Calculated properties

Q: What does HSE06 give for a defect pair of a C substitutional on O and a Nb substitutional on Hf (C_{O}–Nb_{Hf}) in monoclinic HfO2 in P21/c (charge -2, spin 1/2, on the O site with 4 Hf at a mean 2.20 Å, about C1 symmetry, nucleus: O with 3 Hf at 2.12 to 2.22 Å and 1 Nb at 2.22 Å, 2.22 Å from the atom with the most spin)?
A: The principal ¹⁷O hyperfine value (smallest in size) is -0.16 MHz, the principal ¹⁷O hyperfine value (middle in size) is 1.77 MHz, the principal ¹⁷O hyperfine value (largest in size) is -10.8 MHz and the core-polarization part of the isotropic ¹⁷O hyperfine coupling is 1.47 MHz.

Q: What does HSE06 give for a defect pair of an Al substitutional on Zr and a W substitutional on Hf (Al_{Zr}–W_{Hf}) in Hf1 O4 Zr1 in Pc (polar orthorhombic phase, Hf and Zr in alternate (001) planes, charge -3, spin 1, about C1 symmetry, nucleus: O with 1 Hf at 2.03 Å, 1 Zr at 2.08 Å and 1 W at 2.10 Å, 2.1 Å from the atom with the most spin)?
A: The principal ¹⁷O hyperfine value (smallest in size) is 0.36 MHz, the principal ¹⁷O hyperfine value (middle in size) is 1.27 MHz, the principal ¹⁷O hyperfine value (largest in size) is 8.01 MHz and the core-polarization part of the isotropic ¹⁷O hyperfine coupling is 1.45 MHz.

Task: estimate the HSE06 result for C on Al's site next to Ga on Al's site in α-Al2O3 in R-3c (charge 0, spin 1/2, about C1 symmetry, nucleus: O with 4 Al at 1.84 to 1.97 Å, 2.56 Å from the atom with the most spin) (remark: this charge is never the stable one).
Answer: principal ¹⁷O hyperfine value (smallest in size) -4.72 MHz, principal ¹⁷O hyperfine value (middle in size) -4.90 MHz, principal ¹⁷O hyperfine value (largest in size) -13.7 MHz and core-polarization part of the isotropic ¹⁷O hyperfine coupling 1.90 MHz